DFT results

compound & symmetry & method & bulk modulus B$_{0}$ [GPa] & experiment \\
\hline
Ni$_{2}$Ta & Fd$\bar{3}$m, cubic & DFT-HSE06 & 242 & - \\
Zr3TiAs4 & P3m1 & DFT-r2SCAN & 125 & - \\
Zn$_{3}$Mg$_{3}$Se$_{4}$Te$_{2}$ & P3m1, trigonal & DFT-PBEsol & 50 & - \\
AlCoNbLi & F$\bar{4}$3m, cubic & PET-OMat-S (machine-learned potential) & 140 & - \\
SnAuSc & P$\bar{6}$2m, hexagonal & DFT-PBEsol & 103 & - \\
GaScGe & Cmcm, orthorhombic & PET-MAD-S 1.6 (machine-learned potential) & 84 & - \\
MgTaRuCu & F-43m & MACE-MPA-0 (machine-learned potential) & 161 & - \\
Ir$_{13}$Fe$_{3}$ & Amm2, orthorhombic & DFT-r2SCAN & 319 & - \\
Hf2ZnAl & Pmmm & GAM & 116 & - \\
Ga$_{3}$InAsSb$_{3}$ & Amm2, orthorhombic & MACE-MPA-0 (machine-learned potential) & 47 & - \\
cubic calcium metasilicate perovskite & - & AFQMC & 248 & bulk modulus 246 GPa (perovskite, from high-pressure compression data, K0' = 4, not quenchable) \\
Ni$_{5}$Fe$_{3}$ & Cmmm, orthorhombic & EAM (force field) & 149 & - \\
AgCo$_{2}$Hf$_{2}$ & P4/mbm, tetragonal & PET-OMat-S (machine-learned potential) & 144 & - \\
Al$_{7}$Hg$_{2}$Y$_{3}$ & R$\bar{3}$m, rhombohedral & PET-MAD-S 1.6 (machine-learned potential) & 80 & - \\
PtRh$_{2}$Y$_{3}$ & P4/mmm, tetragonal & DFT-r2SCAN & 117 & - \\
Ca$_{3}$SeO$_{6}$ & R$\bar{3}$, rhombohedral & DFT-r2SCAN & 126 & - \\